Calculated properties

[r2SCAN] BaHg2(AsO4)2 [R-3], (0001)-oriented surface: ionization potential = 7.13 eV
[r2SCAN+rVV10] ScB3S6 [P21/c]: E_form = -0.86 eV per atom
[r2SCAN] CaMo2Al20 [Fd-3m]: total magnetic moment per atom = 0.00 Bohr magnetons per atom
[r2SCAN] ScRu3Ge [P4/nmm]: total magnetic moment per atom = 0.00 Bohr magnetons per atom
[r2SCAN+rVV10] PtWSe3 [R-3m]: volume = 21.7 Å³ per atom
[r2SCAN] Ag2Ir2O5 [R-3m]: computed energy gap = 0.00 eV
[r2SCAN] Zr2TiO6 [P-1], (110)-oriented surface: surface energy σ = 0.87 J/m^2
[r2SCAN] MgAl2O4 [I-42m]: G = 47 GPa, E = 124 GPa [experiment: MgAl2O4 (Fd-3m): Young's modulus 260 GPa (ceramic); MgAl2O4 (cubic, Fd-3m): shear modulus 107 GPa (293 K, polycrystal average from single-crystal data)]
[r2SCAN+U] SrFe8In4V2O24 [P-3m1]: E_form = -1.96 eV per atom
[r2SCAN] Na2Mg3Pb2 [Ibam]: D_calc = 4.83 g/cc, E_coh = 2.03 eV per atom, Fermi-level density of states = 0.191 per eV per atom
[r2SCAN] SrMnGe [P4/nmm]: total magnetic moment per atom = 0.00 Bohr magnetons per atom
[r2SCAN+U] Li3Cu3MgNiO8 [R-3m]: E_form = -1.48 eV per atom